Computed values

r²SCAN gives Zn2Ni4La (No. 139) an electrons per atom (filled shells, Zn 3d) of 9.9 and a band centre from the Fermi level (filled shells, Zn 3d) of -7.19 eV.
r²SCAN gives Ga4InIr3Ca2 (No. 115) an electrons per atom (filled shells, Ir 5d) of 8.2, a band centre from the Fermi level (filled shells, Ir 5d) of -2.51 eV, an electrons per atom (filled shells, In 5s) of 1.0, a band centre from the Fermi level (filled shells, In 5s) of -6.84 eV, an electrons per atom (filled shells, In 5p) of 2.3 and a band centre from the Fermi level (filled shells, In 5p) of -4.00 eV.
r²SCAN gives SnCr3Cu2S8 (No. 166) an electrons per atom (filled shells, Sn 5p) of 2.0, an electrons per atom (filled shells, S 3p) of 4.7 and a band centre from the Fermi level (filled shells, S 3p) of -3.22 eV.
r²SCAN gives ZnRh5Y2Ge2 (No. 127) an electrons per atom (filled shells, Y 4d) of 2.0, a band centre from the Fermi level (filled shells, Y 4d) of -3.11 eV, an electrons per atom (filled shells, Rh 4d) of 8.4, a band centre from the Fermi level (filled shells, Rh 4d) of -2.69 eV, an electrons per atom (filled shells, Zn 3d) of 10 and a band centre from the Fermi level (filled shells, Zn 3d) of -6.96 eV.
r²SCAN predicts that Pd8Cr2As (No. 71) has an electrons per atom (filled shells, Cr 3d) of 4.8, a band centre from the Fermi level (filled shells, Cr 3d) of -1.62 eV, an electrons per atom (filled shells, Pd 4d) of 9.3, a band centre from the Fermi level (filled shells, Pd 4d) of -2.85 eV, an electrons per atom (filled shells, As 4s) of 1.6 and a band centre from the Fermi level (filled shells, As 4s) of -12.36 eV.
r2SCAN+rVV10 gives Ag3ScBa2Sb4 (No. 115) an electrons per atom (filled shells, Ba 5p) of 6.0, a band centre from the Fermi level (filled shells, Ba 5p) of -14.44 eV, an electrons per atom (filled shells, Sc 3d) of 1.9, a band centre from the Fermi level (filled shells, Sc 3d) of -2.18 eV, an electrons per atom (filled shells, Ag 4d) of 9.8 and a band centre from the Fermi level (filled shells, Ag 4d) of -5.51 eV.
r²SCAN gives Sm2Te4O11 (No. 15) an electrons per atom (filled shells, O 2p) of 5.0 and a band centre from the valence band top (filled shells, O 2p) of -2.53 eV.
r2SCAN+rVV10 gives C15H15AsMoO3Si (No. 2) an electrons per atom (filled shells, C 2p) of 2.9, a band centre from the valence band top (filled shells, C 2p) of -4.87 eV, an electrons per atom (filled shells, As 4s) of 1.6, a band centre from the valence band top (filled shells, As 4s) of -9.18 eV, an electrons per atom (filled shells, As 4p) of 2.7 and a band centre from the valence band top (filled shells, As 4p) of -2.72 eV.
r²SCAN predicts that ScAuGe (P-6m2) has an electrons per atom (filled shells, Sc 3d) of 1.9, a band centre from the Fermi level (filled shells, Sc 3d) of -3.00 eV, an electrons per atom (filled shells, Au 5d) of 9.5, a band centre from the Fermi level (filled shells, Au 5d) of -6.17 eV, an electrons per atom (filled shells, Ge 4s) of 1.5 and a band centre from the Fermi level (filled shells, Ge 4s) of -9.83 eV.
r²SCAN gives Pb2AlHf5 (No. 140) an electrons per atom (filled shells, Pb 6p) of 3.0 and a band centre from the Fermi level (filled shells, Pb 6p) of -2.91 eV.
r²SCAN gives GaTbRb2Si4O12 (No. 15) an electrons per atom (filled shells, Rb 4p) of 6.0, a band centre from the valence band top (filled shells, Rb 4p) of -8.66 eV, an electrons per atom (filled shells, Tb 5d) of 1.2, a band centre from the valence band top (filled shells, Tb 5d) of -2.49 eV, an electrons per atom (filled shells, Ga 4s) of 0.5 and a band centre from the valence band top (filled shells, Ga 4s) of -6.48 eV.
r²SCAN gives Os2Ba6ON6 (No. 148) an electrons per atom (filled shells, Ba 5p) of 5.9, a band centre from the Fermi level (filled shells, Ba 5p) of -13.75 eV, an electrons per atom (filled shells, Os 5d) of 5.8, a band centre from the Fermi level (filled shells, Os 5d) of -4.64 eV, an electrons per atom (filled shells, O 2p) of 5.3 and a band centre from the Fermi level (filled shells, O 2p) of -3.69 eV.
r2SCAN+U predicts that KTP-type potassium vanadyl phosphate has an electrons per atom (filled shells, O 2p) of 5.0 and a band centre from the valence band top (filled shells, O 2p) of -3.91 eV.
r²SCAN gives La3PdZn2 (P4/mmm) an electrons per atom (filled shells, Zn 3d) of 9.9 and a band centre from the Fermi level (filled shells, Zn 3d) of -7.15 eV.
r²SCAN predicts that OsCeGe3 (No. 107) has an electrons per atom (filled shells, Ge 4s) of 1.4, a band centre from the Fermi level (filled shells, Ge 4s) of -8.65 eV, an electrons per atom (filled shells, Ge 4p) of 2.6 and a band centre from the Fermi level (filled shells, Ge 4p) of -3.38 eV.
r2SCAN+rVV10 predicts that Pb2InI5 (I4/mcm) has an electrons per atom (filled shells, Pb 6s) of 2.0, a band centre from the valence band top (filled shells, Pb 6s) of -7.19 eV, an electrons per atom (filled shells, Pb 6p) of 1.6, an electrons per atom (filled shells, In 5s) of 2.0, a band centre from the valence band top (filled shells, In 5s) of -2.48 eV and an electrons per atom (filled shells, In 5p) of 0.9.
r2SCAN+rVV10 predicts that Sn2AuSe4 (No. 9) has an electrons per atom (filled shells, Au 5d) of 9.6, a band centre from the Fermi level (filled shells, Au 5d) of -3.82 eV, an electrons per atom (filled shells, Sn 5s) of 1.5, a band centre from the Fermi level (filled shells, Sn 5s) of -7.38 eV, an electrons per atom (filled shells, Sn 5p) of 2.0 and an electrons per atom (filled shells, Se 4p) of 4.5.
r²SCAN gives Pd12Sr2Si7 (No. 174) an electrons per atom (filled shells, Pd 4d) of 9.3, a band centre from the Fermi level (filled shells, Pd 4d) of -3.75 eV, an electrons per atom (filled shells, Si 3p) of 2.9 and a band centre from the Fermi level (filled shells, Si 3p) of -3.82 eV.
r²SCAN gives AlZn5Ca6 (No. 65) an electrons per atom (filled shells, Zn 3d) of 10, a band centre from the Fermi level (filled shells, Zn 3d) of -7.18 eV, an electrons per atom (filled shells, Al 3p) of 3.5 and a band centre from the Fermi level (filled shells, Al 3p) of -1.25 eV.
r2SCAN+rVV10 gives C18H16ClNO (No. 4) an electrons per atom (filled shells, C 2p) of 2.8, a band centre from the valence band top (filled shells, C 2p) of -4.65 eV, an electrons per atom (filled shells, H 1s) of 0.7, a band centre from the valence band top (filled shells, H 1s) of -5.47 eV, an electrons per atom (filled shells, O 2p) of 4.3 and a band centre from the valence band top (filled shells, O 2p) of -3.77 eV.
r²SCAN predicts that Ga6RuNi5 (No. 65) has an electrons per atom (filled shells, Ni 3d) of 8.9, a band centre from the Fermi level (filled shells, Ni 3d) of -2.23 eV, an electrons per atom (filled shells, Ru 4d) of 7.6, a band centre from the Fermi level (filled shells, Ru 4d) of -2.74 eV, an electrons per atom (filled shells, Ga 4s) of 1.0 and a band centre from the Fermi level (filled shells, Ga 4s) of -7.95 eV.
r²SCAN gives Pt4MgLa2Si3 (No. 115) an electrons per atom (filled shells, Si 3p) of 2.9 and a band centre from the Fermi level (filled shells, Si 3p) of -3.77 eV.
r²SCAN predicts that Ga2RhNiLa (No. 129) has an electrons per atom (filled shells, La 5d) of 2.1, a band centre from the Fermi level (filled shells, La 5d) of -2.71 eV, an electrons per atom (filled shells, La 4f) of 0.2, a band centre from the Fermi level (filled shells, La 4f) of -1.75 eV, an electrons per atom (filled shells, Ni 3d) of 8.9 and a band centre from the Fermi level (filled shells, Ni 3d) of -1.77 eV.
r²SCAN predicts that CrMn3Mg2S8 (No. 12) has an electrons per atom (filled shells, Mn 3d) of 5.2, a band centre from the Fermi level (filled shells, Mn 3d) of -3.50 eV, an electrons per atom (filled shells, Cr 3d) of 4.7, a band centre from the Fermi level (filled shells, Cr 3d) of -2.66 eV, an electrons per atom (filled shells, S 3p) of 5.0 and a band centre from the Fermi level (filled shells, S 3p) of -3.37 eV.
r²SCAN predicts that PtCo3 (No. 65) has an electrons per atom (filled shells, Co 3d) of 7.7, a band centre from the Fermi level (filled shells, Co 3d) of -2.88 eV, an electrons per atom (filled shells, Pt 5d) of 9.0 and a band centre from the Fermi level (filled shells, Pt 5d) of -4.33 eV.
r2SCAN+rVV10 gives C16H11BrN2O3 (No. 2) an electrons per atom (filled shells, C 2p) of 2.7, a band centre from the valence band top (filled shells, C 2p) of -5.04 eV, an electrons per atom (filled shells, H 1s) of 0.7, a band centre from the valence band top (filled shells, H 1s) of -5.77 eV, an electrons per atom (filled shells, O 2p) of 4.3 and a band centre from the valence band top (filled shells, O 2p) of -4.37 eV.
r2SCAN+U+rVV10 predicts that TlCuScCl6 (C2) has an electrons per atom (filled shells, Tl 6s) of 2.0, a band centre from the valence band top (filled shells, Tl 6s) of -2.67 eV, an electrons per atom (filled shells, Tl 6p) of 0.7, an electrons per atom (filled shells, Cu 3d) of 9.3, a band centre from the valence band top (filled shells, Cu 3d) of -3.53 eV and an electrons per atom (filled shells, Sc 3d) of 1.5.
r²SCAN predicts that AgBa2F8 (No. 71) has an electrons per atom (filled shells, Ag 4d) of 8.9, a band centre from the valence band top (filled shells, Ag 4d) of -2.81 eV, an electrons per atom (filled shells, Ba 5p) of 5.9, a band centre from the valence band top (filled shells, Ba 5p) of -8.26 eV, an electrons per atom (filled shells, F 2p) of 5.6 and a band centre from the valence band top (filled shells, F 2p) of -1.36 eV.
r²SCAN gives Rh2Co (No. 164) an electrons per atom (filled shells, Co 3d) of 7.7, a band centre from the Fermi level (filled shells, Co 3d) of -2.89 eV, an electrons per atom (filled shells, Rh 4d) of 8.2 and a band centre from the Fermi level (filled shells, Rh 4d) of -3.14 eV.
r²SCAN predicts that alpha-lanthanum disulphide (No. 14) has an electrons per atom (filled shells, La 5d) of 1.8, an electrons per atom (filled shells, La 4f) of 0.2, a band centre from the valence band top (filled shells, La 4f) of -1.88 eV, an electrons per atom (filled shells, S 3p) of 4.5 and a band centre from the valence band top (filled shells, S 3p) of -2.63 eV.
r2SCAN+U+rVV10 gives MnAgCsCl6 (No. 149) an electrons per atom (filled shells, Cs 5p) of 6.0, a band centre from the valence band top (filled shells, Cs 5p) of -6.74 eV, an electrons per atom (filled shells, Ag 4d) of 9.4, a band centre from the valence band top (filled shells, Ag 4d) of -3.87 eV, an electrons per atom (filled shells, Mn 3d) of 5.1 and a band centre from the valence band top (filled shells, Mn 3d) of -3.11 eV.
r²SCAN predicts that Cr4Mn2Zn3N3 (C2/c) has an electrons per atom (filled shells, N 2p) of 4.3 and a band centre from the Fermi level (filled shells, N 2p) of -5.99 eV.